Task: estimate the r²SCAN+rVV10 result for the thallium magnesium indium telluride TlMg3In5Te12 (I-4, tetragonal).
Answer: formation energy per atom -0.56 eV per atom

Q: What does r²SCAN give for the hafnium zirconium carbide Hf5ZrC6 (C2/m, monoclinic)?
A: The formation energy per atom is -1.07 eV per atom.

Task: estimate the r²SCAN+rVV10 result for wurtzite boron monoarsenide.
Answer: formation energy per atom -0.10 eV per atom

Q: What does r²SCAN+rVV10 give for the cesium zirconium oxide Cs4Zr5O12 (R-3m, rhombohedral)?
A: The formation energy per atom is -3.13 eV per atom.

Q: What does r²SCAN give for the lithium yttrium hydride LiYH4 (Pban, orthorhombic)?
A: The formation energy per atom is -0.54 eV per atom.

Task: estimate the r²SCAN result for the tin molybdenum oxide SnMo2O8 (P-3m1, trigonal).
Answer: formation energy per atom -1.98 eV per atom

Q: What does r²SCAN+rVV10 give for the strontium lead selenide Sr3PbSe4 (I4/mmm, tetragonal)?
A: The formation energy per atom is -1.96 eV per atom.

Task: estimate the r²SCAN result for the Ti-Sn compound TiSn2 (Fddd, orthorhombic).
Answer: formation energy per atom -0.21 eV per atom

Q: What does HSE06 give for the lanthanum gallium arsenide LaGaAs2 (Pnma, orthorhombic)?
A: The formation energy per atom is -0.96 eV per atom.

Q: What does r²SCAN give for the barium copper niobium oxide Ba2CuNbO6 (Fm-3m, cubic)?
A: The formation energy per atom is -2.54 eV per atom.

Q: What does HSE06 give for NaBiNiTeO6 (R3, rhombohedral)?
A: The formation energy per atom is -1.26 eV per atom.

Task: estimate the r²SCAN+U result for NiFe2Si2O8 (P21/c).
Answer: formation energy per atom -2.24 eV per atom

Task: estimate the r²SCAN result for Rb2CaSiO4 (Pca21, orthorhombic).
Answer: formation energy per atom -2.67 eV per atom

Q: What does r²SCAN+rVV10 give for Na2SrTeI2 (P4/nmm, tetragonal)?
A: The formation energy per atom is -1.65 eV per atom.

Q: What does HSE06 give for the strontium aluminum sulfide Sr2Al2S5 (Cmcm, orthorhombic)?
A: The formation energy per atom is -1.72 eV per atom.

Q: What does r²SCAN give for the cesium indium oxide CsInO2 (I-42d, tetragonal)?
A: The formation energy per atom is -1.68 eV per atom.

Q: What does r²SCAN give for the V-Fe-Pt compound VFePt2 (P4/mmm, tetragonal)?
A: The formation energy per atom is -0.49 eV per atom.

Q: What does PBEsol give for Mg3Al2Ge3As8 (I-43m, cubic)?
A: The formation energy per atom is -0.24 eV per atom.

Q: What does r²SCAN give for the tantalum sulfide Ta3S4 (P63/m, hexagonal)?
A: The formation energy per atom is -1.15 eV per atom.

Task: estimate the r²SCAN+U result for potassium chromite (R-3m, rhombohedral).
Answer: formation energy per atom -2.13 eV per atom

Task: estimate the HSEsol result for the cesium praseodymium copper sulfide Cs17Pr18CuS36 (Amm2, orthorhombic).
Answer: formation energy per atom -1.98 eV per atom

Q: What does r²SCAN give for the magnesium protactinium oxide Mg2Pa2O7 (Fd-3m, cubic)?
A: The formation energy per atom is -3.38 eV per atom.

Task: estimate the r²SCAN+rVV10 result for CuGeSbTe (P3m1, trigonal).
Answer: formation energy per atom 0.00 eV per atom

Task: estimate the PBE0 result for GaAl3O6 (R-3c).
Answer: formation energy per atom -2.85 eV per atom